LDA run on CdHg2Te6Zn3 [P3m1], Ga_Zn (site 3 of 3), substituted fraction x = 1/9 finished: a-axis length = 4.418 angstrom, lattice constant c = 21.66 angstrom, mean dopant–neighbour distance over the 4 closest atoms = 2.732 angstrom, relative change in volume per atom = 1.014 %
rev-vdW-DF2 run on MoS2Se2Ta [R3m], Cl_Se (next to 3 Mo), substituted fraction x = 1/8 finished: electronic density of states near the Fermi level (within about 0.4 eV) = 0.477 states/eV per atom
GGA-PBE run on Ti2SiGe [Pmmm], neutral Ti vacancy (site 2 of 2), 32-atom cell finished: electronic density of states near the Fermi level (within about 0.4 eV) = 0.696 states/eV per atom
GGA-PBE run on Mg2HgZnTe4 [R3m], (11-20) surface, 6.9 Å film finished: mean nearest-neighbor separation = 2.731 angstrom, geometric slab thickness excluding atomic radii = 5.165 angstrom, minimum interatomic distance = 2.618 angstrom
TPSS run on Cu2O2Sr [I4_1/amd], N_O, x_N = 12.5% finished: net spin magnetisation per cell = 1 μ_B, largest on-site spin moment = 0.284 μ_B
GGA-PBEsol run on AuCuPdSn2 (11-20) [P3m1], 8.9 Å slab finished: work function = 4.57 eV
GGA-PBEsol run on NbTa5 [P2/m] finished: a-axis length = 2.842 angstrom, b-axis lattice constant = 4.632 angstrom, lattice constant c = 8.048 angstrom, density = 15.63 g/cm^3, mean nearest-neighbor separation = 2.828 angstrom, interaxial angle β in the conventional cell = 90.03 deg
GGA-PBEsol run on Ge2SiSn [R3m], Ga_Si, substituted fraction x = 1/7 (remark: doubtful: it includes the strain energy of another functional's geometry) finished: ΔE_sub = -0.26 eV
r²SCAN run on rhombohedral Bi [R-3m], (11-20) surface, 9.2 Å film (remark: doubtful: it includes the strain energy of another functional's geometry) finished: surface energy γ = 0.35 J/m² [expt.: Bi (phase not stated): mean surface energy 0.55 J/m² (523 K)]
PBE+D3(BJ) run on 1T-NbS2, 2D sheet, thickness of 3 layers finished: electronic density of states near the Fermi level (within about 0.2 eV) = 0.570 states/eV per atom
r²SCAN run on GeO4Sn (010) [Cmmm], 13.1 Å slab finished: E_vac − E_CBM = 6.34 eV
PBE+D3(BJ) run on NbWMo2S8 [P3m1], Sc substituting for Mo (site 2 of 2), 1 in 6 finished: ΔE_sub = 0.09 eV